- Cu$_{13}$CrGe$_3$S$_{16}$ (space group P-43n, cubic): r2SCAN elastic stiffness constant C$_{11}$ 115 GPa, elastic stiffness constant C$_{12}$ 67.7 GPa, elastic stiffness constant C$_{44}$ 48.4 GPa